Relaxed structures from a DFT study of an adlayer of atomic P on Al/Cu-terminated η2-CuAl(001) (axes b < c < a)

They can include metastable forms and reference structures, such as a clean host or a free molecule. Learned potentials proposed many of the starting structures, and made any amorphous part.

A slab (Al60Cu55P5), relaxed in rev-vdW-DF2 with the first 80 atoms held:
120
Lattice="11.861 0 0 -5.7262 10.3872 0 0 0 27.5" pbc="T T F"
Al 3.222 1.439 6
Cu 5.719 1.651 6.026
Al -0.295 3.516 6
Cu 2.202 3.728 6.026
Al 8.048 5.594 6
Cu -1.315 5.806 6.026
Al 4.531 7.671 6
Cu 7.028 7.883 6.026
Al 1.013 9.749 6
Cu 3.511 9.961 6.026
Al 8.217 1.863 6.053
Al 4.699 3.94 6.053
Al 1.182 6.018 6.053
Al -2.335 8.095 6.053
Al 6.008 10.173 6.053
Cu 1.074 1.818 7.314
Cu 9.417 3.895 7.314
Cu 5.9 5.973 7.314
Cu 2.382 8.05 7.314
Cu -1.135 10.128 7.314
Cu 10.333 1.429 7.399
Cu 6.815 3.507 7.399
Cu 3.298 5.584 7.399
Cu -0.219 7.662 7.399
Cu -3.737 9.739 7.399
Al 5.745 1.694 8.638
Al 2.228 3.772 8.638
Al -1.29 5.849 8.638
Al 7.054 7.926 8.638
Al 3.536 10.004 8.638
Al 2.954 0.985 8.86
Al -0.563 3.063 8.86
Al 7.78 5.14 8.86
Al 4.263 7.217 8.86
Al 0.745 9.295 8.86
Al 0.163 0.276 9.083
Al 8.507 2.353 9.083
Al 4.989 4.431 9.083
Al 1.472 6.508 9.083
Al -2.046 8.586 9.083
Cu 7.436 0.541 10.321
Cu 3.919 2.618 10.321
Cu 0.401 4.696 10.321
Cu -3.116 6.773 10.321
Cu 5.227 8.851 10.321
Cu 4.834 0.152 10.406
Cu 1.317 2.229 10.406
Cu -2.201 4.307 10.406
Cu 6.143 6.384 10.406
Cu 2.625 8.462 10.406
Al 9.552 0.107 11.668
Cu 0.189 0.319 11.694
Al 2.686 0.531 11.72
Al 6.035 2.185 11.668
Cu 8.532 2.397 11.694
Al -0.832 2.608 11.72
Al 2.517 4.262 11.668
Cu 5.015 4.474 11.694
Al 7.512 4.686 11.72
Al -1 6.34 11.668
Cu 1.497 6.551 11.694
Al 3.995 6.763 11.72
Al -4.518 8.417 11.668
Cu -2.02 8.629 11.694
Al 0.477 8.841 11.72
Cu 7.404 0.486 12.982
Cu 3.886 2.564 12.982
Cu 0.369 4.641 12.982
Cu -3.148 6.718 12.982
Cu 5.195 8.796 12.982
Cu 4.802 0.097 13.067
Cu 1.284 2.175 13.067
Cu -2.233 4.252 13.067
Cu 6.111 6.33 13.067
Cu 2.593 8.407 13.067
Al 0.214 0.362 14.305
Al 8.557 2.44 14.305
Al 5.04 4.517 14.305
Al 1.523 6.595 14.305
Al -1.995 8.672 14.305
Al 5.738 1.736 14.531
Al 2.262 3.819 14.521
Al -1.263 5.905 14.518
Al 7.094 7.942 14.53
Al 3.522 9.978 14.58
Al 2.975 1.014 14.733
Al -0.54 3.105 14.719
Al 7.795 5.173 14.733
Al 4.275 7.226 14.752
Al 0.746 9.309 14.752
Cu 7.638 0.889 15.981
Cu 10.257 1.3 15.952
Cu 6.726 3.357 15.986
Cu 0.592 5.019 16.002
Cu 3.234 5.414 16.035
Cu -0.339 7.524 16.036
Cu 5.434 9.197 15.982
Cu -3.824 9.589 15.986
Cu 4.131 2.994 16.115
Cu -2.891 7.14 16.112
Cu 3.058 1.111 17.303
Cu -0.509 3.159 17.28
Cu 7.839 5.293 17.303
Cu 4.215 7.423 17.336
Cu 0.949 9.353 17.336
Al 0.555 0.854 17.427
Al 8.824 2.975 17.425
Al 2.02 3.366 17.414
Al 5.294 5.145 17.372
Al -1.545 5.473 17.411
Al -1.566 9.2 17.374
Al 5.629 1.341 17.463
Al 1.621 6.759 17.504
Al 6.8 7.654 17.463
Al 3.502 9.947 17.503
P 6.614 3.42 18.483
P -3.715 9.52 18.482
P 10.325 1.412 18.614
P 0.529 4.91 18.667
P 2.564 8.356 18.896

A slab (Al60Cu55P5), relaxed in rev-vdW-DF2 with the first 80 atoms held:
120
Lattice="11.861 0 0 -5.7262 10.3872 0 0 0 27.5" pbc="T T F"
Al 3.222 1.439 6
Cu 5.719 1.651 6.026
Al -0.295 3.516 6
Cu 2.202 3.728 6.026
Al 8.048 5.594 6
Cu -1.315 5.806 6.026
Al 4.531 7.671 6
Cu 7.028 7.883 6.026
Al 1.013 9.749 6
Cu 3.511 9.961 6.026
Al 8.217 1.863 6.053
Al 4.699 3.94 6.053
Al 1.182 6.018 6.053
Al -2.335 8.095 6.053
Al 6.008 10.173 6.053
Cu 1.074 1.818 7.314
Cu 9.417 3.895 7.314
Cu 5.9 5.973 7.314
Cu 2.382 8.05 7.314
Cu -1.135 10.128 7.314
Cu 10.333 1.429 7.399
Cu 6.815 3.507 7.399
Cu 3.298 5.584 7.399
Cu -0.219 7.662 7.399
Cu -3.737 9.739 7.399
Al 5.745 1.694 8.638
Al 2.228 3.772 8.638
Al -1.29 5.849 8.638
Al 7.054 7.926 8.638
Al 3.536 10.004 8.638
Al 2.954 0.985 8.86
Al -0.563 3.063 8.86
Al 7.78 5.14 8.86
Al 4.263 7.217 8.86
Al 0.745 9.295 8.86
Al 0.163 0.276 9.083
Al 8.507 2.353 9.083
Al 4.989 4.431 9.083
Al 1.472 6.508 9.083
Al -2.046 8.586 9.083
Cu 7.436 0.541 10.321
Cu 3.919 2.618 10.321
Cu 0.401 4.696 10.321
Cu -3.116 6.773 10.321
Cu 5.227 8.851 10.321
Cu 4.834 0.152 10.406
Cu 1.317 2.229 10.406
Cu -2.201 4.307 10.406
Cu 6.143 6.384 10.406
Cu 2.625 8.462 10.406
Al 9.552 0.107 11.668
Cu 0.189 0.319 11.694
Al 2.686 0.531 11.72
Al 6.035 2.185 11.668
Cu 8.532 2.397 11.694
Al -0.832 2.608 11.72
Al 2.517 4.262 11.668
Cu 5.015 4.474 11.694
Al 7.512 4.686 11.72
Al -1 6.34 11.668
Cu 1.497 6.551 11.694
Al 3.995 6.763 11.72
Al -4.518 8.417 11.668
Cu -2.02 8.629 11.694
Al 0.477 8.841 11.72
Cu 7.404 0.486 12.982
Cu 3.886 2.564 12.982
Cu 0.369 4.641 12.982
Cu -3.148 6.718 12.982
Cu 5.195 8.796 12.982
Cu 4.802 0.097 13.067
Cu 1.284 2.175 13.067
Cu -2.233 4.252 13.067
Cu 6.111 6.33 13.067
Cu 2.593 8.407 13.067
Al 0.214 0.362 14.305
Al 8.557 2.44 14.305
Al 5.04 4.517 14.305
Al 1.523 6.595 14.305
Al -1.995 8.672 14.305
Al 5.759 1.719 14.529
Al 2.242 3.796 14.529
Al -1.276 5.873 14.529
Al 7.068 7.95 14.529
Al 3.55 10.028 14.529
Al 2.962 0.998 14.719
Al -0.556 3.076 14.719
Al 7.788 5.153 14.718
Al 4.27 7.23 14.718
Al 0.753 9.308 14.719
Cu 7.634 0.876 15.999
Cu 10.243 1.277 16.014
Cu 4.116 2.953 15.998
Cu 6.726 3.354 16.015
Cu 0.599 5.03 15.998
Cu 3.208 5.432 16.015
Cu -2.918 7.108 15.998
Cu -0.309 7.509 16.014
Cu 5.425 9.185 15.998
Cu -3.827 9.586 16.014
Cu 3.054 1.154 17.302
Cu -0.464 3.231 17.302
Cu 7.88 5.309 17.302
Cu 4.362 7.386 17.302
Cu 0.845 9.464 17.302
Al 0.544 0.92 17.439
Al 8.887 2.998 17.44
Al 5.37 5.075 17.439
Al 1.852 7.153 17.44
Al -1.665 9.23 17.439
Al 5.58 1.415 17.467
Al 2.063 3.493 17.467
Al -1.455 5.569 17.467
Al 6.888 7.647 17.467
Al 3.371 9.724 17.467
P 10.258 1.301 18.542
P 6.74 3.378 18.543
P 3.222 5.456 18.543
P -0.295 7.533 18.543
P -3.813 9.61 18.542

A slab (Al60Cu55P5), relaxed in rev-vdW-DF2 with the first 80 atoms held:
120
Lattice="11.861 0 0 -5.7262 10.3872 0 0 0 27.5" pbc="T T F"
Al 3.222 1.439 6
Cu 5.719 1.651 6.026
Al -0.295 3.516 6
Cu 2.202 3.728 6.026
Al 8.048 5.594 6
Cu -1.315 5.806 6.026
Al 4.531 7.671 6
Cu 7.028 7.883 6.026
Al 1.013 9.749 6
Cu 3.511 9.961 6.026
Al 8.217 1.863 6.053
Al 4.699 3.94 6.053
Al 1.182 6.018 6.053
Al -2.335 8.095 6.053
Al 6.008 10.173 6.053
Cu 1.074 1.818 7.314
Cu 9.417 3.895 7.314
Cu 5.9 5.973 7.314
Cu 2.382 8.05 7.314
Cu -1.135 10.128 7.314
Cu 10.333 1.429 7.399
Cu 6.815 3.507 7.399
Cu 3.298 5.584 7.399
Cu -0.219 7.662 7.399
Cu -3.737 9.739 7.399
Al 5.745 1.694 8.638
Al 2.228 3.772 8.638
Al -1.29 5.849 8.638
Al 7.054 7.926 8.638
Al 3.536 10.004 8.638
Al 2.954 0.985 8.86
Al -0.563 3.063 8.86
Al 7.78 5.14 8.86
Al 4.263 7.217 8.86
Al 0.745 9.295 8.86
Al 0.163 0.276 9.083
Al 8.507 2.353 9.083
Al 4.989 4.431 9.083
Al 1.472 6.508 9.083
Al -2.046 8.586 9.083
Cu 7.436 0.541 10.321
Cu 3.919 2.618 10.321
Cu 0.401 4.696 10.321
Cu -3.116 6.773 10.321
Cu 5.227 8.851 10.321
Cu 4.834 0.152 10.406
Cu 1.317 2.229 10.406
Cu -2.201 4.307 10.406
Cu 6.143 6.384 10.406
Cu 2.625 8.462 10.406
Al 9.552 0.107 11.668
Cu 0.189 0.319 11.694
Al 2.686 0.531 11.72
Al 6.035 2.185 11.668
Cu 8.532 2.397 11.694
Al -0.832 2.608 11.72
Al 2.517 4.262 11.668
Cu 5.015 4.474 11.694
Al 7.512 4.686 11.72
Al -1 6.34 11.668
Cu 1.497 6.551 11.694
Al 3.995 6.763 11.72
Al -4.518 8.417 11.668
Cu -2.02 8.629 11.694
Al 0.477 8.841 11.72
Cu 7.404 0.486 12.982
Cu 3.886 2.564 12.982
Cu 0.369 4.641 12.982
Cu -3.148 6.718 12.982
Cu 5.195 8.796 12.982
Cu 4.802 0.097 13.067
Cu 1.284 2.175 13.067
Cu -2.233 4.252 13.067
Cu 6.111 6.33 13.067
Cu 2.593 8.407 13.067
Al 0.214 0.362 14.305
Al 8.557 2.44 14.305
Al 5.04 4.517 14.305
Al 1.523 6.595 14.305
Al -1.995 8.672 14.305
Al 2.265 3.821 14.52
Al 7.036 7.957 14.546
Al 3.575 10.043 14.527
Al 5.748 1.723 14.552
Al -1.276 5.813 14.597
Al 2.951 1.037 14.746
Al 7.783 5.16 14.738
Al 4.28 7.233 14.711
Al 0.782 9.32 14.719
Al -0.539 3.088 14.777
Cu 7.625 0.859 16.005
Cu 10.262 1.264 16.027
Cu 4.125 2.986 16.04
Cu 6.742 3.361 15.973
Cu 3.208 5.449 16.03
Cu -2.924 7.108 15.986
Cu -0.304 7.543 15.962
Cu -3.825 9.587 15.974
Cu 0.658 5.052 16.092
Cu 5.438 9.233 16.114
Cu 3.051 1.078 17.291
Cu 7.937 5.165 17.326
Al 1.899 7.105 17.341
Cu 4.387 7.287 17.256
Cu 0.742 9.442 17.292
Al 0.476 0.956 17.361
Cu -0.637 3.244 17.365
Al 1.917 3.377 17.439
Al 5.339 4.911 17.405
Al 3.342 9.564 17.422
Al 5.54 1.379 17.537
Al 8.635 2.601 17.508
Al -1.361 5.795 17.506
Al 6.904 7.551 17.458
Al -1.745 9.146 17.456
P -3.945 9.59 18.481
P 4.086 3.078 18.566
P -0.151 7.593 18.593
P 7.633 0.706 18.693
P -2.273 4.194 18.902

A slab (Al60Cu55P6), relaxed in rev-vdW-DF2 with the first 80 atoms held:
121
Lattice="11.861 0 0 -5.7262 10.3872 0 0 0 27.5" pbc="T T F"
Al 3.222 1.439 6
Cu 5.719 1.651 6.026
Al -0.295 3.516 6
Cu 2.202 3.728 6.026
Al 8.048 5.594 6
Cu -1.315 5.806 6.026
Al 4.531 7.671 6
Cu 7.028 7.883 6.026
Al 1.013 9.749 6
Cu 3.511 9.961 6.026
Al 8.217 1.863 6.053
Al 4.699 3.94 6.053
Al 1.182 6.018 6.053
Al -2.335 8.095 6.053
Al 6.008 10.173 6.053
Cu 1.074 1.818 7.314
Cu 9.417 3.895 7.314
Cu 5.9 5.973 7.314
Cu 2.382 8.05 7.314
Cu -1.135 10.128 7.314
Cu 10.333 1.429 7.399
Cu 6.815 3.507 7.399
Cu 3.298 5.584 7.399
Cu -0.219 7.662 7.399
Cu -3.737 9.739 7.399
Al 5.745 1.694 8.638
Al 2.228 3.772 8.638
Al -1.29 5.849 8.638
Al 7.054 7.926 8.638
Al 3.536 10.004 8.638
Al 2.954 0.985 8.86
Al -0.563 3.063 8.86
Al 7.78 5.14 8.86
Al 4.263 7.217 8.86
Al 0.745 9.295 8.86
Al 0.163 0.276 9.083
Al 8.507 2.353 9.083
Al 4.989 4.431 9.083
Al 1.472 6.508 9.083
Al -2.046 8.586 9.083
Cu 7.436 0.541 10.321
Cu 3.919 2.618 10.321
Cu 0.401 4.696 10.321
Cu -3.116 6.773 10.321
Cu 5.227 8.851 10.321
Cu 4.834 0.152 10.406
Cu 1.317 2.229 10.406
Cu -2.201 4.307 10.406
Cu 6.143 6.384 10.406
Cu 2.625 8.462 10.406
Al 9.552 0.107 11.668
Cu 0.189 0.319 11.694
Al 2.686 0.531 11.72
Al 6.035 2.185 11.668
Cu 8.532 2.397 11.694
Al -0.832 2.608 11.72
Al 2.517 4.262 11.668
Cu 5.015 4.474 11.694
Al 7.512 4.686 11.72
Al -1 6.34 11.668
Cu 1.497 6.551 11.694
Al 3.995 6.763 11.72
Al -4.518 8.417 11.668
Cu -2.02 8.629 11.694
Al 0.477 8.841 11.72
Cu 7.404 0.486 12.982
Cu 3.886 2.564 12.982
Cu 0.369 4.641 12.982
Cu -3.148 6.718 12.982
Cu 5.195 8.796 12.982
Cu 4.802 0.097 13.067
Cu 1.284 2.175 13.067
Cu -2.233 4.252 13.067
Cu 6.111 6.33 13.067
Cu 2.593 8.407 13.067
Al 0.214 0.362 14.305
Al 8.557 2.44 14.305
Al 5.04 4.517 14.305
Al 1.523 6.595 14.305
Al -1.995 8.672 14.305
Al 5.756 1.713 14.546
Al 2.256 3.827 14.508
Al 3.571 10.055 14.508
Al -1.267 5.821 14.581
Al 7.018 7.933 14.581
Al 2.954 1.033 14.72
Al 0.787 9.318 14.72
Al -0.542 3.09 14.774
Al 7.795 5.165 14.802
Al 4.276 7.249 14.775
Cu 7.64 0.849 16.007
Cu 10.244 1.273 16.027
Cu 4.09 2.946 16.006
Cu 6.724 3.351 15.971
Cu 3.204 5.431 16.027
Cu -2.914 7.115 15.972
Cu -0.283 7.53 15.96
Cu -3.821 9.62 15.959
Cu 0.644 5.057 16.09
Cu 5.426 9.237 16.09
Al 0.459 0.961 17.346
Cu 3.085 1.052 17.293
Al 1.928 7.098 17.347
Cu 0.74 9.442 17.293
Cu -0.627 3.237 17.371
Al 1.913 3.384 17.418
Cu 4.446 7.245 17.372
Al -1.742 9.101 17.439
Al 3.348 9.54 17.418
Al 5.577 1.41 17.528
Al 8.605 2.643 17.498
Al 5.196 4.657 17.498
Cu 7.826 5.217 17.473
Al -1.397 5.798 17.496
Al 7.061 7.807 17.496
P -0.138 7.576 18.585
P -3.852 9.77 18.585
P 7.652 0.708 18.679
P 3.961 2.888 18.679
P -2.237 4.177 18.911
P 6.049 6.289 18.911

A slab (Al60Cu55P6), relaxed in rev-vdW-DF2 with the first 80 atoms held:
121
Lattice="11.861 0 0 -5.7262 10.3872 0 0 0 27.5" pbc="T T F"
Al 3.222 1.439 6
Cu 5.719 1.651 6.026
Al -0.295 3.516 6
Cu 2.202 3.728 6.026
Al 8.048 5.594 6
Cu -1.315 5.806 6.026
Al 4.531 7.671 6
Cu 7.028 7.883 6.026
Al 1.013 9.749 6
Cu 3.511 9.961 6.026
Al 8.217 1.863 6.053
Al 4.699 3.94 6.053
Al 1.182 6.018 6.053
Al -2.335 8.095 6.053
Al 6.008 10.173 6.053
Cu 1.074 1.818 7.314
Cu 9.417 3.895 7.314
Cu 5.9 5.973 7.314
Cu 2.382 8.05 7.314
Cu -1.135 10.128 7.314
Cu 10.333 1.429 7.399
Cu 6.815 3.507 7.399
Cu 3.298 5.584 7.399
Cu -0.219 7.662 7.399
Cu -3.737 9.739 7.399
Al 5.745 1.694 8.638
Al 2.228 3.772 8.638
Al -1.29 5.849 8.638
Al 7.054 7.926 8.638
Al 3.536 10.004 8.638
Al 2.954 0.985 8.86
Al -0.563 3.063 8.86
Al 7.78 5.14 8.86
Al 4.263 7.217 8.86
Al 0.745 9.295 8.86
Al 0.163 0.276 9.083
Al 8.507 2.353 9.083
Al 4.989 4.431 9.083
Al 1.472 6.508 9.083
Al -2.046 8.586 9.083
Cu 7.436 0.541 10.321
Cu 3.919 2.618 10.321
Cu 0.401 4.696 10.321
Cu -3.116 6.773 10.321
Cu 5.227 8.851 10.321
Cu 4.834 0.152 10.406
Cu 1.317 2.229 10.406
Cu -2.201 4.307 10.406
Cu 6.143 6.384 10.406
Cu 2.625 8.462 10.406
Al 9.552 0.107 11.668
Cu 0.189 0.319 11.694
Al 2.686 0.531 11.72
Al 6.035 2.185 11.668
Cu 8.532 2.397 11.694
Al -0.832 2.608 11.72
Al 2.517 4.262 11.668
Cu 5.015 4.474 11.694
Al 7.512 4.686 11.72
Al -1 6.34 11.668
Cu 1.497 6.551 11.694
Al 3.995 6.763 11.72
Al -4.518 8.417 11.668
Cu -2.02 8.629 11.694
Al 0.477 8.841 11.72
Cu 7.404 0.486 12.982
Cu 3.886 2.564 12.982
Cu 0.369 4.641 12.982
Cu -3.148 6.718 12.982
Cu 5.195 8.796 12.982
Cu 4.802 0.097 13.067
Cu 1.284 2.175 13.067
Cu -2.233 4.252 13.067
Cu 6.111 6.33 13.067
Cu 2.593 8.407 13.067
Al 0.214 0.362 14.305
Al 8.557 2.44 14.305
Al 5.04 4.517 14.305
Al 1.523 6.595 14.305
Al -1.995 8.672 14.305
Al 5.762 1.755 14.502
Al 2.252 3.831 14.506
Al -1.269 5.89 14.511
Al 7.079 7.895 14.578
Al 3.533 10 14.551
Al 2.988 1.03 14.711
Al -0.545 3.095 14.713
Al 0.735 9.31 14.738
Al 7.808 5.172 14.797
Al 4.267 7.233 14.813
Cu -3.812 9.624 15.942
Cu 7.634 0.86 15.957
Cu 10.2 1.332 15.968
Cu 6.736 3.344 16.035
Cu 0.57 5.008 16.001
Cu 3.254 5.386 16.037
Cu -0.32 7.489 16.016
Cu 5.428 9.201 15.958
Cu 4.11 2.949 16.086
Cu -2.869 7.162 16.079
Cu 3.003 1.125 17.282
Cu -0.53 3.162 17.283
Cu 0.954 9.263 17.306
Al 0.519 0.857 17.381
Al 5.55 1.127 17.351
Al 2.03 3.42 17.421
Al -1.618 5.458 17.407
Cu 7.725 5.451 17.379
Al -1.588 9.14 17.365
Al 8.784 3.047 17.537
Al 1.673 6.721 17.484
Cu 4.307 7.359 17.466
Al 6.964 7.991 17.526
Al 3.506 9.9 17.472
Al 5.168 4.78 17.556
P 6.526 2.955 18.486
P 10.309 1.386 18.586
P 0.484 4.929 18.645
P -3.598 9.74 18.587
P 6.113 6.406 18.927
P 2.53 8.357 18.89

A slab (Al60Cu55P8), relaxed in rev-vdW-DF2 with the first 80 atoms held:
123
Lattice="11.861 0 0 -5.7262 10.3872 0 0 0 27.5" pbc="T T F"
Al 3.222 1.439 6
Cu 5.719 1.651 6.026
Al -0.295 3.516 6
Cu 2.202 3.728 6.026
Al 8.048 5.594 6
Cu -1.315 5.806 6.026
Al 4.531 7.671 6
Cu 7.028 7.883 6.026
Al 1.013 9.749 6
Cu 3.511 9.961 6.026
Al 8.217 1.863 6.053
Al 4.699 3.94 6.053
Al 1.182 6.018 6.053
Al -2.335 8.095 6.053
Al 6.008 10.173 6.053
Cu 1.074 1.818 7.314
Cu 9.417 3.895 7.314
Cu 5.9 5.973 7.314
Cu 2.382 8.05 7.314
Cu -1.135 10.128 7.314
Cu 10.333 1.429 7.399
Cu 6.815 3.507 7.399
Cu 3.298 5.584 7.399
Cu -0.219 7.662 7.399
Cu -3.737 9.739 7.399
Al 5.745 1.694 8.638
Al 2.228 3.772 8.638
Al -1.29 5.849 8.638
Al 7.054 7.926 8.638
Al 3.536 10.004 8.638
Al 2.954 0.985 8.86
Al -0.563 3.063 8.86
Al 7.78 5.14 8.86
Al 4.263 7.217 8.86
Al 0.745 9.295 8.86
Al 0.163 0.276 9.083
Al 8.507 2.353 9.083
Al 4.989 4.431 9.083
Al 1.472 6.508 9.083
Al -2.046 8.586 9.083
Cu 7.436 0.541 10.321
Cu 3.919 2.618 10.321
Cu 0.401 4.696 10.321
Cu -3.116 6.773 10.321
Cu 5.227 8.851 10.321
Cu 4.834 0.152 10.406
Cu 1.317 2.229 10.406
Cu -2.201 4.307 10.406
Cu 6.143 6.384 10.406
Cu 2.625 8.462 10.406
Al 9.552 0.107 11.668
Cu 0.189 0.319 11.694
Al 2.686 0.531 11.72
Al 6.035 2.185 11.668
Cu 8.532 2.397 11.694
Al -0.832 2.608 11.72
Al 2.517 4.262 11.668
Cu 5.015 4.474 11.694
Al 7.512 4.686 11.72
Al -1 6.34 11.668
Cu 1.497 6.551 11.694
Al 3.995 6.763 11.72
Al -4.518 8.417 11.668
Cu -2.02 8.629 11.694
Al 0.477 8.841 11.72
Cu 7.404 0.486 12.982
Cu 3.886 2.564 12.982
Cu 0.369 4.641 12.982
Cu -3.148 6.718 12.982
Cu 5.195 8.796 12.982
Cu 4.802 0.097 13.067
Cu 1.284 2.175 13.067
Cu -2.233 4.252 13.067
Cu 6.111 6.33 13.067
Cu 2.593 8.407 13.067
Al 0.214 0.362 14.305
Al 8.557 2.44 14.305
Al 5.04 4.517 14.305
Al 1.523 6.595 14.305
Al -1.995 8.672 14.305
Al 2.264 3.81 14.54
Al -1.268 5.905 14.503
Al 5.724 1.719 14.59
Al 7.084 7.912 14.581
Al 3.522 9.999 14.553
Al 2.973 1.027 14.727
Al -0.545 3.108 14.716
Al 4.248 7.226 14.724
Al 0.723 9.287 14.662
Al 7.812 5.177 14.791
Cu 10.277 1.274 15.931
Cu 7.642 0.931 15.979
Cu 0.591 5.044 16.006
Cu 3.222 5.43 16.015
Cu -0.32 7.503 15.984
Cu 5.411 9.181 15.969
Cu -3.771 9.596 15.977
Cu 4.124 2.94 16.085
Cu 6.719 3.378 16.052
Cu -2.877 7.113 16.14
Cu 0.912 9.38 17.067
Cu 4.438 7.241 17.242
Cu 3.07 1.061 17.31
Al 9.005 2.971 17.253
Cu -0.445 3.163 17.302
Al 0.55 0.824 17.355
Al -1.553 5.514 17.435
Al 1.975 3.462 17.467
Cu 7.679 5.391 17.47
Al 1.72 6.812 17.523
Al 6.973 7.914 17.534
Al 3.478 9.85 17.498
Al 5.083 4.63 17.744
Al -1.551 8.825 17.711
Al 5.752 1.41 17.84
P 7.122 3.268 18.543
P 10.397 1.316 18.555
P -3.637 9.693 18.61
P 0.461 5.019 18.686
P 3.837 2.805 18.775
P 5.863 6.48 18.963
P 2.04 8.673 19.058
P 0.069 9.787 19.265

A slab (Al60Cu55P8), relaxed in rev-vdW-DF2 with the first 80 atoms held:
123
Lattice="11.861 0 0 -5.7262 10.3872 0 0 0 27.5" pbc="T T F"
Al 3.222 1.439 6
Cu 5.719 1.651 6.026
Al -0.295 3.516 6
Cu 2.202 3.728 6.026
Al 8.048 5.594 6
Cu -1.315 5.806 6.026
Al 4.531 7.671 6
Cu 7.028 7.883 6.026
Al 1.013 9.749 6
Cu 3.511 9.961 6.026
Al 8.217 1.863 6.053
Al 4.699 3.94 6.053
Al 1.182 6.018 6.053
Al -2.335 8.095 6.053
Al 6.008 10.173 6.053
Cu 1.074 1.818 7.314
Cu 9.417 3.895 7.314
Cu 5.9 5.973 7.314
Cu 2.382 8.05 7.314
Cu -1.135 10.128 7.314
Cu 10.333 1.429 7.399
Cu 6.815 3.507 7.399
Cu 3.298 5.584 7.399
Cu -0.219 7.662 7.399
Cu -3.737 9.739 7.399
Al 5.745 1.694 8.638
Al 2.228 3.772 8.638
Al -1.29 5.849 8.638
Al 7.054 7.926 8.638
Al 3.536 10.004 8.638
Al 2.954 0.985 8.86
Al -0.563 3.063 8.86
Al 7.78 5.14 8.86
Al 4.263 7.217 8.86
Al 0.745 9.295 8.86
Al 0.163 0.276 9.083
Al 8.507 2.353 9.083
Al 4.989 4.431 9.083
Al 1.472 6.508 9.083
Al -2.046 8.586 9.083
Cu 7.436 0.541 10.321
Cu 3.919 2.618 10.321
Cu 0.401 4.696 10.321
Cu -3.116 6.773 10.321
Cu 5.227 8.851 10.321
Cu 4.834 0.152 10.406
Cu 1.317 2.229 10.406
Cu -2.201 4.307 10.406
Cu 6.143 6.384 10.406
Cu 2.625 8.462 10.406
Al 9.552 0.107 11.668
Cu 0.189 0.319 11.694
Al 2.686 0.531 11.72
Al 6.035 2.185 11.668
Cu 8.532 2.397 11.694
Al -0.832 2.608 11.72
Al 2.517 4.262 11.668
Cu 5.015 4.474 11.694
Al 7.512 4.686 11.72
Al -1 6.34 11.668
Cu 1.497 6.551 11.694
Al 3.995 6.763 11.72
Al -4.518 8.417 11.668
Cu -2.02 8.629 11.694
Al 0.477 8.841 11.72
Cu 7.404 0.486 12.982
Cu 3.886 2.564 12.982
Cu 0.369 4.641 12.982
Cu -3.148 6.718 12.982
Cu 5.195 8.796 12.982
Cu 4.802 0.097 13.067
Cu 1.284 2.175 13.067
Cu -2.233 4.252 13.067
Cu 6.111 6.33 13.067
Cu 2.593 8.407 13.067
Al 0.214 0.362 14.305
Al 8.557 2.44 14.305
Al 5.04 4.517 14.305
Al 1.523 6.595 14.305
Al -1.995 8.672 14.305
Al 5.759 1.71 14.521
Al 2.282 3.844 14.469
Al -1.253 5.931 14.469
Al 7.061 7.946 14.521
Al 3.508 9.956 14.541
Al 2.946 1.03 14.744
Al -0.554 3.079 14.658
Al 7.823 5.155 14.744
Al 4.266 7.204 14.837
Al 0.732 9.291 14.837
Cu 7.647 0.877 15.903
Cu 10.235 1.263 15.875
Cu 0.558 4.962 15.949
Cu 5.42 9.198 15.903
Cu 4.102 2.91 15.981
Cu 6.646 3.438 15.981
Cu -2.949 7.075 15.981
Cu -3.715 9.558 15.981
Cu 3.123 5.421 16.13
Cu -0.278 7.429 16.13
Cu -0.552 3.081 17.183
Al 1.911 3.122 17.185
Al -1.705 5.258 17.185
Al 0.495 0.793 17.354
Cu 3.231 0.947 17.412
Al 5.777 1.59 17.41
Al 8.8 2.894 17.354
Cu 7.613 5.364 17.412
Al 6.947 7.905 17.41
Cu 4.338 7.519 17.461
Cu 0.973 9.507 17.461
Al 3.534 10 17.466
Al 5.022 4.817 17.753
Al -1.723 8.801 17.754
Al 1.633 6.78 17.858
P 10.348 1.454 18.589
P 6.84 3.387 18.608
P 2.777 4.772 18.574
P -0.678 6.812 18.574
P -3.853 9.702 18.609
P 5.062 0.112 18.954
P 5.997 6.564 18.954
P 2.666 8.531 18.96
